First-principles data

## ordered In0.5Ga0.5S, two-dimensional structure, bilayer, 0° twist, S at the hollow site
rev-vdW-DF2 results
calculated lowest direct bandgap: 1.399 eV

## ScBiSe2Te, two-dimensional structure, 2L, twist angle 0°, Te aligned over a subsurface Se atom
HSE06 results
remark: doubtful: the step to a band edge, which was taken from another method's bands, may not hold here
calculated lowest direct bandgap: 0.594 eV